* transition state of the gas-phase reaction Al(CH3CH(CH3)O)(CH3)2 + Si(NH2)(OSiH3)3 → Al(CH3)2(NH2) + Si(OSiH3)3(OCH(CH3)2), singlet path, step 1 of 2; second reactant: a molecular model of an amino group on oxide; surface modeled: silicon oxynitride: ωB97X-D3(BJ) Al-O bond length (bond that breaks during the reaction) 1.78 Å, Mayer bond order (MBO) of the Al–O bond cleaved during the reaction 0.76, Si-N bond length (bond that breaks during the reaction) 1.79 Å, Mayer bond order (MBO) of the Si–N bond cleaved during the reaction 1.01, r(Al–N) for the bond made in the reaction 2.01 Å, aluminum-nitrogen bond order from Mayer analysis for the bond that the reaction forms 0.57
* first transition state for Al–O bond cleavage in Al(OH)F(H2O)-OAl(OH)2(H2O) (Al2O3 cluster model) by H3PO4 in water, 3 further explicit waters, etchant at 1 mol/L, a path on which the metal first binds the new group; at this point: Al-O forms: B3LYP-D4/C-PCM Al-O bond distance (bond to the leaving group) 1.819 Å, magnitude of the imaginary wavenumber 130 1/cm, Al···O distance for the bond being formed 2.519 Å, angle between the incoming and leaving groups at the reaction center 71 degrees
* the product complex of the gas-phase ligand exchange Ir(acac)(CO)2 + AlH3 → IrH(CO)2 + AlH2(acac), singlet; acac: acetylacetonate: ωB97X-D3(BJ) r(Al–O) for the bond made in the reaction 1.82 Å, aluminum-oxygen bond order from Mayer analysis for the bond that the reaction forms 0.73
* the gas-phase reaction Al(CH3)3 + B(OH)(OSiH3)2 → Al(OB(OSiH3)2)(CH3)2 + CH4, second reactant: a molecular model of boron's hydroxyl; surface modeled: silica: ωB97X-D3(BJ) (remark: the new group bends back onto the metal, which a surface may not allow) d(Al–O) of the new bond in the first product 1.73 Å, Mayer bond order between the newly bonded Al and O atoms in the first product 1.00, Al Hirshfeld charge (first product) 0.57 e
* transition state in the aqueous cleavage of the Al-O bond of Al(OH)2(H2O)-OSi(OH)3 (a cluster model of a silicate of Al) by water (helped by NH3), 3 further explicit waters, etchant at 1 mol/L, hydrolysis; at this point: Al-O breaks: B3LYP-D4/C-PCM Al-O bond distance (bond to the leaving group) 2.657 Å, magnitude of the imaginary wavenumber 121 1/cm
* product complex of the gas-phase ligand exchange Pt(acac)2 + AlCl3 → Pt(acac)Cl + Al(acac)Cl2, singlet; acac: acetylacetonate: ωB97X-D3(BJ) r(Al–O) for the bond made in the reaction 1.83 Å, aluminum-oxygen bond order from Mayer analysis for the bond that the reaction forms 1.49
* first intermediate in the aqueous cleavage of the Al-O bond of AlF2(H2O)-OAl(OH)2(H2O) (a cluster model of Al2O3) by H2O2 (keeping its O-O bond), 3 further explicit waters, etchant at 1 mol/L, a path on which the metal first binds the new group; at this point: with the bond whole and a new group other than water on the metal: B3LYP-D4/C-PCM Al-O bond distance (bond to the leaving group) 1.910 Å
* gas-phase reaction Al(CH3CH(CH3)O)(CH3)2 + Si(CH3)(OSiH3)3 → Al(CH3)3 + Si(OSiH3)3(OCH(CH3)2), second reactant: a molecular model of a methyl; surface modeled: a low-k organosilicate: ωB97X-D3(BJ) R_Al–O (reacting bond in reactant 1) 1.70 Å, MBO(Al–O) for the reacting bond in the first reactant 1.14, first reactant's Hirshfeld charge on aluminum 0.61 e, Si–C bond length (reacting bond, second reactant) 1.84 Å, Mayer bond order (MBO) of the reactive Si–C bond in the second reactant 1.22, Hirshfeld partial charge on Si at the reaction site of the second reactant 0.57 e
* gas-phase reaction Al(CH3CH(CH3)O)(CH3)2 + Si(OH)(OSiH3)3 → Al(CH3)2(OH) + Si(OSiH3)3(OCH(CH3)2), second reactant: a molecular model of a lone silanol; surface modeled: silica: ωB97X-D3(BJ) R_Al–O (reacting bond in reactant 1) 1.70 Å, MBO(Al–O) for the reacting bond in the first reactant 1.14, first reactant's Hirshfeld charge on aluminum 0.61 e, Si–O bond length (reacting bond, second reactant) 1.63 Å, Mayer bond order (MBO) of the reactive Si–O bond in the second reactant 1.34, Hirshfeld partial charge on Si at the reaction site of the second reactant 0.61 e
* second transition state in the aqueous cleavage of the Al-O bond of Al(OH)2(H2O)-OAl(OH)2(H2O) (a cluster model of Al2O3) by H2O2 (keeping its O-O bond), 3 further explicit waters, etchant at 1 mol/L, a path on which the metal first binds the new group; at this point: H transfer: B3LYP-D4/C-PCM Al-O bond distance (bond to the leaving group) 1.843 Å, magnitude of the imaginary wavenumber 424 1/cm
* gas-phase protolysis Al(CH3CH(CH3)O)(CH3)2 + HCOOH → Al(HCOO)(CH3)2 + CH3CH(CH3)OH: ωB97X-D3(BJ) d(Al–O) of the new bond in the first product 1.94 Å, Mayer bond order between the newly bonded Al and O atoms in the first product 1.17, Al Hirshfeld charge (first product) 0.56 e, new H–O bond length in the second product 0.96 Å, Mayer's bond order for the new hydrogen-oxygen bond in the second-listed product 0.98
* gaseous Al(OEt)3: PBE0-D3(BJ) coordination bond length Al-O, central atom to ligand 1.681 Å, partial charge on the central Al from IAO population analysis 1.46 e, Bader charge of the central Al atom 2.52 e
* second intermediate in the aqueous cleavage of the Al-O bond of Al(OH)F(H2O)-OAl(OH)2(H2O) (a cluster model of Al2O3) by H2O2 (keeping its O-O bond), 3 further explicit waters, etchant at 1 mol/L, a path on which the metal first binds the new group; at this point: with the bond whole and a new group other than water on the metal: B3LYP-D4/C-PCM Al-O bond distance (bond to the leaving group) 1.898 Å
* intermediate of the Al(OH)2(H2O)-OAl(OH)2(H2O) + HCl reaction (Al2O3 cluster model, Al–O cleavage, in water), 3 further explicit waters, etchant at 1 mol/L, its parts already together, a path on which the metal first binds the new group; at this point: with the bond whole and a new group other than water on the metal: B3LYP-D4/C-PCM Al-O bond distance (bond to the leaving group) 1.916 Å, new-bond length d(Al–Cl) 2.337 Å, angle θ between the newly formed bond and the bond to the leaving group (LG) 89 degrees
* gaseous Al(N(CH3)2)2(acac), acac: acetylacetonate: PBE0-D3(BJ) Al–O(ligand) bond length at the Al centre 1.833 Å, Al–N(ligand) bond length at the Al centre 1.787 Å, q(Al) from IAO population analysis, central atom 1.28 e, Bader charge on the central Al 2.51 e
* reactant complex of the gas-phase reaction Al(CH3CH(CH3)O)(CH3)2 + HOSiH2OSiH2OH → Al(OSiH2OSiH2OH)(CH3)2 + CH3CH(CH3)OH, singlet; path: proton relay through the neighboring OH; second reactant: a molecular model of a pair of neighbouring silanols; surface modeled: silica: ωB97X-D3(BJ) r(Al–O) for the bond made in the reaction 1.98 Å, aluminum-oxygen bond order from Mayer analysis for the bond that the reaction forms 0.48, r(H–O) for the shorter of the bonds formed in the reaction 1.69 Å, H–O bond order (Mayer) for the shorter of the bonds formed in the reaction 0.09, H–O distance for the longer bond formed in the reaction 3.68 Å, MBO of the longer H–O bond formed by the reaction 0.00